Calculated properties

[HSE06] Ta5Ru3 in P4/mmm, Nb replacing Ta (Nb_Ta) (site 3 of 3), 1/20 substitution (remark: doubtful: the cells may differ in a second way, such as a distortion that only some of them made, so their differences needn't come from the stated change): substitution energy = -0.02 eV